* barium uranium oxide Ba2UO5 [No. 62]: r2SCAN+U density 6.99 g/cm³, energy above competing phases 46 meV/atom
* magnesium zirconium oxide MgZr3O [No. 63]: r2SCAN meta-GGA shear modulus 67 GPa, Young's modulus 167 GPa
* copper platinum oxide CuPtO2 [No. 53], temperature: 300: r2SCAN+U (remark: without scattering by spins) lattice thermal conductivity in its best direction at 300 K by the Boltzmann equation in r2SCAN+U 56.60 W/(m K), mean lattice thermal conductivity with one isotope of each element at 300 K by the Boltzmann equation in r2SCAN+U 52.09 W/(m K), lattice thermal conductivity along a at 300 K by the Boltzmann equation in r2SCAN+U 56.60 W/(m K), lattice thermal conductivity along b at 300 K by the Boltzmann equation in r2SCAN+U 41.83 W/(m K), lattice thermal conductivity along c at 300 K by the Boltzmann equation in r2SCAN+U 54.48 W/(m K)
* barium hafnium titanium oxide Ba7HfTi6O21 [No. 146]: r2SCAN meta-GGA volume 13.2 Å³ per atom
* r-BN [No. 160]: r2SCAN+rVV10 bulk modulus 146 GPa; vs measured: bulk modulus = 33.4 GPa (rhombohedral, energy-dispersive XRD)
* Zr5NbN5H2 [P63mc]: r2SCAN meta-GGA density 7.09 g/cm³, cohesive energy 6.37 eV/atom, states at Fermi level 0.294 per eV per atom
* Y2PtB3C3Bi [No. 146]: r2SCAN meta-GGA formation energy -0.53 eV per atom
* Rh2InP [Pmmn], spin-orbit: if heavy: phonons alone in r2SCAN, at 300 K phonon-limited resistivity at 300 K 14.88 μΩ cm, mean free path of electrons at 300 K in r2SCAN, with any correction for spin-orbit coupling 10.7 nm
* Hg2ZnIn6P7S2 [No. 44]: r2SCAN+rVV10 volume 24.7 Å³ per atom
* BaThFe6Ir2Sb24 [No. 148]: r2SCAN meta-GGA volume 22.9 Å³ per atom
* lutetium copper tantalum oxide LuCu6Ta7O22 [No. 5]: GGA-PBEsol shear modulus 58 GPa, Young's modulus 156 GPa
* NaNbSiO5 [Pna21]: r2SCAN meta-GGA bulk modulus 50 GPa